DFT results

When monoclinic FeCo3Pt2 (P2/c) is calculated with DFT-r2SCAN, the net spin moment is 1.61 μ_B/atom.
We ran r2SCAN+rVV10 on orthorhombic RbErZnSe3 (Cmcm) (remark: 4f moments left out) and found that its net spin moment is 0.00 μ_B/atom.
When hexagonal rubidium auride (RbAu) (P63/mmc) is calculated with DFT-HSE06, the net spin moment is 0.00 μ_B/atom.
When orthorhombic Hg2Zn3Sn5P10 (Fdd2) is calculated with r2SCAN+rVV10, the net spin moment is 0.00 μ_B/atom.
We ran DFT-r2SCAN on orthorhombic Lu2OCl4 (Pnna) and found that its net spin moment is 0.00 μ_B/atom.
When orthorhombic KNaGa2O4 (C2221) is calculated with DFT-HSE06, the net spin moment is 0.00 μ_B/atom.
We ran DFT (LDA) on tetragonal BaThSbS (P4/nmm) and found that its net spin moment is 0.00 μ_B/atom.
When hexagonal RbZnF3 (P63/mmc) is calculated with DFT-r2SCAN, the net spin moment is 0.00 μ_B/atom.
When cubic Sr2AlVO6 (Fm-3m) is calculated with DFT-r2SCAN, the net spin moment is 0.00 μ_B/atom.
When tetragonal Be2Si2C3 (P-4m2) is calculated with SCAN, the net spin moment is 0.00 μ_B/atom.
We ran DFT-r2SCAN on tetragonal Ni5Zn3B2 (P4/mbm) and found that its net spin moment is 0.00 μ_B/atom.
We ran r2SCAN+U on CoAl3O6 (R3) and found that its net spin moment is 0.00 μ_B/atom.
We ran HSE06+D3 on monoclinic Na2CdSiSe4 (C2) and found that its net spin moment is 0.00 μ_B/atom.
When orthorhombic Cs3ErAs2 (Pccm) is calculated with DFT-r2SCAN (remark: 4f moments left out), the net spin moment is 0.00 μ_B/atom.
We ran DFT-r2SCAN on tetragonal RbCdAs (P4/nmm) and found that its net spin moment is 0.00 μ_B/atom.
When orthorhombic Sr2Zn3O5 (Immm) is calculated with DFT-HSE06, the net spin moment is 0.00 μ_B/atom.
When tetragonal Sr2CaF6 (I4/mmm) is calculated with r2SCAN+rVV10, the net spin moment is 0.00 μ_B/atom.
We ran HSE06+D3 on rhombohedral BiMg2SbAs2Br4 (R3m) and found that its net spin moment is 0.00 μ_B/atom.
We ran DFT-r2SCAN on orthorhombic NiCu4Zn (Cmmm) and found that its net spin moment is 0.00 μ_B/atom.
We ran DFT-r2SCAN on monoclinic TlBi2In3S9 (P21/m) and found that its net spin moment is 0.00 μ_B/atom.
We ran r2SCAN+rVV10 on orthorhombic CdPdSn2O7 (Cmcm) and found that its net spin moment is 0.00 μ_B/atom.
We ran DFT-r2SCAN on orthorhombic W4Ni6Pd5 (Immm) and found that its net spin moment is 0.00 μ_B/atom.
We ran DFT-r2SCAN on orthorhombic LaYRh2 (Amm2) and found that its net spin moment is 0.00 μ_B/atom.
When orthorhombic WNiP2 (Pmn21) is calculated with DFT-r2SCAN, the net spin moment is 0.00 μ_B/atom.
When monoclinic Na10YSb9Te20 (C2/c) is calculated with r2SCAN+rVV10, the net spin moment is 0.00 μ_B/atom.
We ran r2SCAN+rVV10 on Mg3HgTe4 (P-43m) and found that its net spin moment is 0.00 μ_B/atom.
We ran r2SCAN+rVV10 on orthorhombic AlTaMoO6 (Cmmm) and found that its net spin moment is 0.00 μ_B/atom.
When rhombohedral Ag3InF6 (R3) is calculated with r2SCAN+rVV10, the net spin moment is 0.00 μ_B/atom.
We ran DFT-r2SCAN on monoclinic Ti31S32 (Cm) and found that its net spin moment is 0.00 μ_B/atom.
When BaPbS4 (C2) is calculated with DFT-r2SCAN, the net spin moment is 0.00 μ_B/atom.
We ran DFT-PBEsol on trigonal YSn4Te2 (P-3m1) and found that its net spin moment is 0.00 μ_B/atom.
We ran DFT-r2SCAN on HgGeSiO5 (C2/c) and found that its net spin moment is 0.00 μ_B/atom.